When Sc$_{5}$Ru$_{4}$In(101) surface in P4/mmm (9.4 Å thin film) is calculated with HISS, the WF is 3.61 eV. We ran r²SCAN on RbBe$_{4}$As$_{2}$P in C2/m and found that its ΔE$_{mix}$ vs. R$\bar{3}$m RbBe$_{4}$P$_{3}$ and R$\bar{3}$m RbBe$_{4}$As$_{3}$ is 9.702 meV/atom. When W$_{2}$IrRh in I4/mmm is calculated with HSEsol, the calculated E$_{g}$ is 0.00 eV. When Bi incorporated on the Te sublattice ($\mathrm{Bi_{Te}}$) (site 2 of 2) in RbTe in P$\bar{6}$2m (substituted fraction x = 1/18) is calculated with r²SCAN, the substitutional energy is 1.58 eV. When Ag incorporated on the Cd sublattice ($\mathrm{Ag_{Cd}}$) (site 2 of 2) in CdZn$_{2}$S$_{3}$ in Cm (substituted fraction x = 1/6) is calculated with AM05 (remark: doubtful: it includes the strain energy of another functional's geometry), the substitutional energy is 1.83 eV. When caesium hexachloroosmate in Fm$\bar{3}$m is calculated with TASK, the magnetic moment per atom is 0.22 μ_B/atom. We ran r²SCAN on Zn incorporated on the Si sublattice ($\mathrm{Zn_{Si}}$) in SrAgCuSi$_{2}$ in I$\bar{4}$m2 (substituted fraction x = 1/10) and found that its a-axis length is 4.319 Å, its lattice parameter c is 10.15 Å, its doped-site bond distance d$_{avg}$, averaged over the 5 nearest neighbours is 2.613 Å and its per-atom volume change ΔV/V$_{0}$ is 0.939 %. We ran PBEsol on MgRh6SiAs3 in P-6m2 and found that its elastic constant C$_{33}$ is 257.7 GPa, its elastic constant C$_{44}$ is 64.75 GPa and its ν$_{VRH}$ is 0.348. When a neutral Co-on-Mn antisite defect ($\mathrm{Co_{Mn}}$) in MnCoSi$_{2}$ in P4/mmm (supercell of 32 atoms) is calculated with rSCAN, the average DOS within approximately ±0.4 eV of the Fermi level is 0.372 states/eV per atom. When CaMg6In4 in P-6m2 is calculated with PBEsol, the a-axis length is 8.282 Å and the lattice parameter c is 4.553 Å. We ran PBEsol on a neutral Ga vacancy ($\mathrm{V_{Ga}}$) (site 5 of 5) in InGa$_{5}$N$_{5}$Sb in P3m1 (supercell of 36 atoms) and found that its average DOS within approximately ±0.4 eV of the Fermi level is 0.157 states/eV per atom. We ran HSE03+SOC on the (100) surface of YZrBi in I4/mmm (4.3 Å film) and found that its WF is 3.54 eV. When the (100) surface of TaFeSi in Pnma (6.1 Å film) is calculated with PBEsol+DMFT (remark: doubtful: the result may owe much to the strain of another method's geometry), the maximum long-time d-shell magnetic moment in the paramagnetic phase is 1.448 μB, the max. d-shell μ$_{inst}$ is 2.175 μB and the effective mass enhancement is 1.992. When a neutral Fe vacancy ($\mathrm{V_{Fe}}$) in MoFe$_{4}$ in I4/m (supercell size: 25 atoms, chemical potential limit: Mo-rich) is calculated with r²SCAN (remark: doubtful: it includes the strain energy of another functional's geometry), the energy of formation is 2.29 eV. When a neutral Ga interstitial in Mg3Y3CuZnGa in P3 (27-atom cell) is calculated with PBEsol, the average DOS within approximately ±0.4 eV of the Fermi level is 0.615 states/eV per atom. We ran rev-vdW-DF2 on BiSb$_{7}$O$_{4}$S$_{8}$ in I4mm (remark: doubtful: the gap is so narrow that the bands may be inverted) and found that its hole effective mass (harmonic mean over directions) is 0.063 mₑ.